Compound, Space group, System, Theory, Remark, Aluminum-27 A-tensor principal value closest to zero [MHz], Intermediate-magnitude principal component of A(²⁷Al) [MHz], Principal ²⁷Al hyperfine coupling of largest magnitude [MHz]
2H-aluminum nitride, -, "Ge_Al–S_N complex, charge +1, spin 1/2, about Cs symmetry, nucleus: Al with 4 N at 1.87 to 1.90 Å, 3.21 Å from the atom with the most spin, mean of 2 alike", HSE06, this charge is never the stable one; the isotropic part lacks core polarization, 11.3, 11.8, 15.6
α-Al2O3, R-3c, "Tc on Al's site, charge +1, spin 3/2, about C3 symmetry, nucleus: Al with 6 O at 1.84 to 1.99 Å, 3.56 Å from the atom with the most spin, mean of 3 alike", HSE06, the isotropic part lacks core polarization, 2.62, 2.70, 4.77